DFT results

Q: What does rev-vdW-DF2 give for a vanadium atom occupying a Sn lattice site (site 1 of 4) in trigonal Sn4S3SeTe4 [P3m1] (on 1 of 12 sublattice sites)?
A: The density of states within about 0.4 eV of the Fermi level is 0.369 states/eV per atom.

Q: What does hybrid DFT (HSE06) give for a neutral Pd vacancy (site 2 of 3) in Y2Pd4Ga3Ge [P-4m2] (30-atom cell)?
A: The density of states within about 0.4 eV of the Fermi level is 0.394 states/eV per atom.

Q: What does DFT (PBEsol) give for neutral Fe on the Zr site (Fe_Zr) in cubic ZrFe [Pm-3m] (32 atoms per supercell)?
A: The density of states within about 0.4 eV of the Fermi level is 0.671 states/eV per atom, the spin polarisation near the Fermi level is 8.67 %, the net spin moment of the cell is 5.928 μB and the largest spin moment on one atom is 2.954 μB.

Task: estimate the HSE06+D3(BJ) result for a neutral Se vacancy (site 2 of 3) in Pt5S2Se3Te5 [P3m1] (60-atom cell).
Answer: density of states within about 0.4 eV of the Fermi level 0.239 states/eV per atom

Task: estimate the DFT-LDA result for a Ca atom occupying a Mo lattice site (Ca_Mo) in monoclinic MoAs2 [C2/m] (16.7% Ca-doped).
Answer: density of states within about 0.4 eV of the Fermi level 0.376 states/eV per atom

Q: What does DFT-LDA give for hexagonal Hf3N [P6_322] (remark: doubtful: the average over energy may be far from the value at the Fermi level itself, and can even change the other way)?
A: The density of states within about 0.4 eV of the Fermi level is 0.565 states/eV per atom.

Q: What does rVV10 give for triclinic Ti2Sn3Se10 [P-1]?
A: The density of states within about 0.4 eV of the Fermi level is 0.420 states/eV per atom.

Task: estimate the hybrid DFT (HSE06) result for a neutral C vacancy in Ca2NiC2 [P-3m1] (30-atom cell).
Answer: density of states within about 0.4 eV of the Fermi level 0.425 states/eV per atom

Task: estimate the DFT (r2SCAN) result for neutral Y on the Te site (Y_Te) in rhombohedral CaYTeSe [R3m] (28 atoms per supercell).
Answer: density of states within about 0.4 eV of the Fermi level 0.469 states/eV per atom

Task: estimate the hybrid DFT (HSE06) result for monoclinic Ga3AlN3As [Pm].
Answer: density of states within about 0.4 eV of the Fermi level 0.030 states/eV per atom

Task: estimate the DFT (PBEsol) result for a neutral Pd vacancy defect (Vac_Pd) (site 1 of 5) in tetragonal ZrPd12Bi3 [P4/mmm] (32 atoms per supercell).
Answer: density of states within about 0.4 eV of the Fermi level 0.541 states/eV per atom

Q: What does DFT (PBEsol) give for a neutral Cu vacancy defect (Vac_Cu) (site 3 of 3) in trigonal RuCu3Al6 [P3m1] (30 atoms per supercell)?
A: The density of states within about 0.4 eV of the Fermi level is 0.256 states/eV per atom.

Task: estimate the DFT (PBEsol) result for Pb substituting for Al (next to 7 Al, 6 Fe and 1 La) in LaFe5Al7 [C2] (1 in 14).
Answer: density of states within about 0.4 eV of the Fermi level 0.690 states/eV per atom, spin polarisation near the Fermi level -22.46 %, net spin moment of the cell 16.56 μB and largest spin moment on one atom 2.144 μB

Task: estimate the DFT-LDA result for a Cd atom occupying a Zr lattice site (Cd_Zr) in cubic Zr4Co7Ge6 [Im-3m] (on 1 of 8 sublattice sites).
Answer: density of states within about 0.4 eV of the Fermi level 0.515 states/eV per atom

Q: What does DFT (PBEsol) give for CoNi3Cu4 [P4mm]?
A: The density of states within about 0.4 eV of the Fermi level is 0.881 states/eV per atom, the spin polarisation near the Fermi level is -54.64 % and the largest spin moment on one atom is 1.657 μB.

Task: estimate the hybrid DFT (HSE06) result for a Zn atom occupying an Al lattice site (Zn_Al) (site 5 of 5) in monoclinic Nb2MoAl9 [C2/m] (on 1 of 27 sublattice sites).
Answer: density of states within about 0.4 eV of the Fermi level 0.100 states/eV per atom, spin polarisation near the Fermi level 26.18 %, net spin moment of the cell 1.231 μB and largest spin moment on one atom 0.604 μB